Simulation summary

1. Ca6Mg5Al intermetallic (Immm): PET-MAD-S 1.6 (machine-learned potential) lowest zone-center optical phonon frequency (negative if imaginary) 46.10 1/cm
2. MgLa2Y intermetallic (I-4m2), (100)-oriented surface, 4.9 Å film: r2SCAN+rVV10 DOS near EF (about ±0.2 eV) 1.450 states/eV per atom
3. rutile titanium(IV) oxide (P42/mnm), point defect La_{Ti}, 12.5% La: r2SCAN meta-GGA a-axis length 4.878 angstrom, unit-cell edge length c 3.060 angstrom, mean dopant-site bond length (CN = 6) 2.377 angstrom, ΔV_atom/V_atom 15.79 %
4. Ra2Sn (Fm-3m), (111) surface, 14.7 Å film: HSEsol CBM depth below vacuum 2.02 eV